DFT results

According to BEEF-vdW, the (010) surface of Pd6ZnIn5 (C2/m) (6.8 Å film) (remark: doubtful: it includes the strain energy of another functional's geometry) has a surface energy γ of 0.70 J m-2. According to DFT-LDA, a neutral missing Sn atom (VSn) in Ir2SnU2 (P4/mbm) (cell size N_atoms = 30) has a density of states within about 0.4 eV of the Fermi energy of 2.393 states/eV per atom, a spin polarization ratio near the Fermi energy of 25.32 %, a net μ_spin per cell of 6.694 Bohr magnetons and a maximum local spin moment of 0.589 Bohr magnetons. According to DFT-LDA, a (001)-cut slab of Au2Ga5 (about 10 Å thick, orientation given in the ordered crystal's axes, with copper in place of the outermost gold) has a work function φ of 4.36 eV. At the GGA-PBEsol level, neutral interstitial La (La_i) in CaLa2Te3 (P-3m1) (cell size N_atoms = 24) shows a density of states within about 0.4 eV of the Fermi energy of 0.593 states/eV per atom. At the GGA-PBEsol level, the (11-20) surface of Au3Cu (R-3m) (8.5 Å film) shows a work function φ of 5.01 eV. According to GGA-PBEsol, a neutral missing Pd atom (VPd) in Ba4PdZn3 (Pmm2) (cell size N_atoms = 32) has a density of states within about 0.4 eV of the Fermi energy of 0.910 states/eV per atom. According to HSEsol, the (010) face of AlBInP3 (Imm2) (3.7 Å thick film) has a calculated band gap of 1.68 eV. At the GGA-PBEsol level, Ba3O9PbTi2 (P-3m1) shows a unit cell dimension a of 5.745 Å and a lattice parameter c of 7.056 Å. According to DFT-LDA, Cu3Ti (Pmmn) has a density of states within about 0.4 eV of the Fermi energy of 0.595 states/eV per atom. At the r²SCAN level, the (110) surface of AgInHfS3 (Cmcm) (3.5 Å film) shows an average nearest-neighbor distance ⟨dNN⟩ of 2.475 Å, a film thickness measured between the outermost atomic centers of 2.499 Å and a smallest interatomic separation of 2.395 Å. According to evGW@r2SCAN, a neutral In antisite on the Al site (InAl) in Al3As6GaIn2 (P31m) (cell size N_atoms = 36) has a calculated maximum bandgap in the neighbourhood of the Fermi energy of 1.633 eV and a calculated energy separation between the highest filled and lowest empty states of 1.633 eV. At the r²SCAN level, Fe on the Co site (FeCo) in Co2S6Ta9 (P-62m) (1 in every 4 substituted) shows a density of states within about 0.4 eV of the Fermi energy of 0.495 states/eV per atom. At the HISS level, Hg on the Ga site (HgGa) (site 1 of 2) in monoclinic digallium trisulfide (Cc) (1 in every 16 substituted) shows a calculated maximum bandgap in the neighbourhood of the Fermi energy of 2.223 eV, a calculated energy separation between the highest filled and lowest empty states of 1.078 eV, a net μ_spin per cell of 1 Bohr magnetons and a maximum local spin moment of 0.530 Bohr magnetons. Experiment gives undoped Ga2S3 (Cc) a band gap of 3.2 eV. At the rev-vdW-DF2 level, Si on the Al site (SiAl) (site 2 of 5) in Al5As7In2 (Cm) (1 in every 15 substituted) (remark: doubtful: it includes the strain energy of another functional's geometry) shows an energy of substitution of 1.78 eV. According to HSE, Cd4S6SeZn3 (C2) (middle pair) has a unit cell dimension a of 5.699 Å, a unit cell dimension b of 40.44 Å, a lattice parameter c of 5.699 Å and a shortest Se–Se distance of 5.785 Å. According to DFT-LDA, the (100) face of Ni5Ru4V4 (I4/m) (9.2 Å thick film) has a work function φ of 4.08 eV. At the GGA-PBEsol level, Ge4Si11C (Cm) shows a unit cell dimension a of 16.48 Å, a unit cell dimension b of 3.777 Å and a lattice parameter c of 12.57 Å. According to PET-OMat-S (machine-learned potential), Co on the Pt site (CoPt) in LaMg2Pt2 (I4/mmm) (1 in every 10 substituted) has an energy of substitution of 2.42 eV. At the GGA-PBEsol level, BaOSb2Sr3 (I4mm) (remark: doubtful: two programs disagree under PBEsol) shows a relative permittivity εr (electronic contribution, averaged over directions) of 9.078 and a long-wavelength index of refraction (isotropic average) of 3.013. At the HSE level, a (001)-cut slab of Ga2Ni8Sb (about 11 Å thick, orientation given in the ordered crystal's axes, with ruthenium in place of the outermost nickel) shows a density of states within about 0.2 eV of the Fermi energy of 0.271 states/eV per atom, a spin polarization ratio near the Fermi energy of 18.73 % and a maximum local spin moment of 1.521 Bohr magnetons. At the GGA-PBEsol level, the (100) face of As2PdZr (P4/nmm) (5.8 Å thick film) shows a surface energy γ of 1.43 J m-2. According to r²SCAN, Sc4MgZnGa2 (P4/mmm) has a ρ of 4.385 g cm⁻³, an average nearest-neighbor distance ⟨dNN⟩ of 2.910 Å, an average nearest-neighbor distance around Zn (CN = 8) of 2.889 Å and an average nearest-neighbor distance around Mg (CN = 8) of 2.972 Å. At the HSEsol level, a neutral Ca antisite on the Pt site (CaPt) in B2CaLaNi6Pt2 (P6/mmm) (cell size N_atoms = 36) (remark: doubtful: the average over energy may be far from the value at the Fermi level itself, and can even change the other way) shows a density of states within about 0.4 eV of the Fermi energy of 0.267 states/eV per atom. According to MACE-MPA-0 (machine-learned potential), CrH6K3 (Fm-3m) has a bulk modulus B of 30 GPa. At the r²SCAN level, As3Mo2 (C2/m) shows an average nearest-neighbor distance around As (CN = 4) of 2.549 Å. According to DFT-LDA, the (11-20) surface of CaScB4 (P6/mmm) (4.8 Å film) (remark: doubtful: it includes the strain energy of another functional's geometry) has a surface energy γ of 2.56 J m-2. At the BEEF-vdW level, a freestanding sheet of SbScSe3 (P2_1/m) (thickness 1 layer) shows a ΔEf of -0.94 eV/atom. At the r²SCAN level, the (100) face of AlLaZn (Imm2) (9.2 Å thick film) shows a calculated band gap of 0.00 eV. According to r2SCAN+SOC, a neutral Mo vacancy (site 1 of 2) in WMo2AlN4 (P3m1) (32-atom cell) has a density of states within about 0.4 eV of the Fermi energy of 0.401 states/eV per atom. According to r²SCAN, Ge3WZr4 (I4/mcm) has a ρ of 8.626 g cm⁻³, an average nearest-neighbor distance ⟨dNN⟩ of 2.732 Å, a unit cell dimension a of 10.54 Å, a lattice parameter c of 5.313 Å and an average nearest-neighbor distance around W (CN = 6) of 2.666 Å. According to r2SCAN+SOC, OsSbTa (F-43m) has a reciprocal of the direction-averaged inverse hole effective mass of 0.612 mₑ. At the GGA-PBEsol level, Hg substituting for Al (14-fold site) in ScTiCu4Al2 (P4/mmm) (1 in 8) shows a density of states within about 0.4 eV of the Fermi energy of 0.347 states/eV per atom.